Simulation summary

Q: What does DFT-HSE06 give for the B interstitial in m-HfO2 (total magnetic moment 0 μB for q = -1 and 1 μB for q = -2) (remark: one charge is never the lowest (negative U); from an extrapolated curve; such barriers missed their lab check, and real ones can be far lower)?
A: The Marcus activation energy for electron capture by the defect in charge state -1 is 0.12 eV.